First-principles data

We ran DFT-PBE on a (100) slab of rutile (titanium dioxide) (4.6 Å slab) and found that its computed band-gap energy is 3.34 eV. When bulk TiO2 (rutile, P42/mnm) is measured, the band gap is 3.0 eV (bulk). When MgZnSe2 (11-20) (No. 160) (8.2 Å slab) is calculated with DFT-PBEsol, the electron affinity is 3.72 eV. When the neutral Al vacancy (VAl) in manganese aluminate spinel (28-site supercell, all Δμ = 0 relative to the elemental phases) is calculated with DFT-PBE, the defect formation enthalpy ΔH_f is 6.59 eV. When the (100) surface of ZrTiSi2 (Pmn21) (7.5 Å film) is calculated with AM05, the density of states within about 0.2 eV of the Fermi energy is 0.579 states/eV per atom.